| Compound | Space group | Case | Functional | Result |
|---|---|---|---|---|
| KNa2Pb3Mg3In3Se12 | P2/m, No. 10 | (010)-oriented surface | r²SCAN | specific surface energy 0.4 J m⁻² |
| Sc3Mg7N2 | P-3m1, No. 164 | - | phonons alone in r2SCAN, at 300 K | electron MFP at 300 K from r²SCAN 11.6 nm |